Computed values

hydroxylated monoclinic HfO2(-111), with 2.3 terminal OH, 2.3 bridging OH and 2.3 H2O per nm², recoil ejection of H2O from the surface, entire H₂O fragment knocked perpendicularly away from the surface, initially held by 1 O–Hf bond with its O atom 0.25 Å lower than the highest atom, lateral cell area 1.31 nm², 0 K / r2SCAN meta-GGA / bond length d_O–Hf to the substrate before the impulse 2.28 Å / mean d_O-H within the group before the kick 0.99 Å / summed Bader atomic charges of the moiety before the momentum kick 0.02 e / q_Bader of the kicked O (before the kick) -1.38 e / mean partial charge from Bader analysis on the hafnium attached to it before momentum transfer 2.65 e